Crystal & Symmetry & System & Method & Result \\
\hline
InAs2Se6 & C2/c & - & r2SCAN & net magnetic moment μ 0.00 μB/atom \\
rubidium gold germanide RbAu$_3$Ge$_2$ & Pmmn, No. 59 & - & r2SCAN & bulk modulus K 62 GPa \\
Ba₂LaRuO₆ & C2/m & species: Fe & r2SCAN & energy released on reaction with solid Fe 1.39 eV per Fe atom; first-step mass gain due to Fe uptake 8.6 % \\
stannite InZn$_2$CuS$_4$ & I-42m, No. 121 & - & the study of doping limits (r²SCAN, against HSE06's band edges) & n-type dopability limit below the conduction-band minimum (CBM) 0.44 eV; lowest Fermi level attainable by p-type doping, referenced to the VBM 0.42 eV \\
Zr4TaGe4 & P41 & - & r2SCAN & shear modulus G 91 GPa; Young's modulus of elasticity 225 GPa \\
PrBa$_2$SbO$_6$ & R-3, No. 148 & (11-20) face, on: anion & r2SCAN & E$_{ads}$(H) on an anion -0.59 eV \\
Mn$_3$Ga$_2$Al$_2$ intermetallic & I4/mmm, No. 139 & - & r2SCAN & largest local moment 3.23 μ_B; μ_0M_s 0.40 T; magnitude of the spin polarisation P at the Fermi energy 13 %; energy advantage of parallel spin alignment over the best alternative arrangement -35 meV per magnetic atom \\
ZnLiPS$_4$ & I-4, No. 82 & (123) face & r²SCAN+rVV10 & surface energy γ 0.49 J/m^2 \\